First-principles data

Zr(CH3CH(CH2)CH3)Cp2Cl adsorbed on Al-terminated D023-ZrAl3(110) by rev-vdW-DF2 => nearest surface Al distance from adsorbate Cl 2.52 Å, max. Zr-C bond length (adsorbate) 2.55 Å, max. C-C bond length (adsorbate) 1.53 Å, d(Zr–Cl) in the adsorbate 2.52 Å